Mg2Co2In (Immm) / r2SCAN / magnesium electric field gradient (Vzz): 1.13 ×10²¹ V/m² / asymmetry parameter η of the Mg EFG tensor: 0.75 / Mg NQCC (absolute value): 5.43 MHz / position of the highest-frequency peak in the magnesium NQR spectrum: 1.50 MHz / cobalt electric field gradient (Vzz): -3.20 ×10²¹ V/m² / asymmetry parameter η of the Co EFG tensor: 0.04
rhombohedral BiYSr₂O₆ (R-3) / r2SCAN / strontium electric field gradient (Vzz): 7.07 ×10²¹ V/m² / asymmetry parameter η of the Sr EFG tensor: 0.00 / Sr NQCC (absolute value): 52.1 MHz / position of the highest-frequency peak in the strontium NQR spectrum: 8.69 MHz / yttrium electric field gradient (Vzz): 3.93 ×10²¹ V/m² / asymmetry parameter η of the Y EFG tensor: 0.00
monoclinic GaNdGe₂O₇ (P2₁/c) / r2SCAN / gallium electric field gradient (Vzz): -4.80 ×10²¹ V/m² / asymmetry parameter η of the Ga EFG tensor: 0.96 / Ga NQCC (absolute value): 19.8 MHz / position of the highest-frequency peak in the gallium NQR spectrum: 11.3 MHz
K8ZnTl10 (P4/nnc) / r2SCAN / potassium electric field gradient (Vzz): 2.19 ×10²¹ V/m² / asymmetry parameter η of the K EFG tensor: 0.59 / K NQCC (absolute value): 3.19 MHz / position of the highest-frequency peak in the potassium NQR spectrum: 1.68 MHz / zinc electric field gradient (Vzz): 0.006 ×10²¹ V/m² / asymmetry parameter η of the Zn EFG tensor: 0.00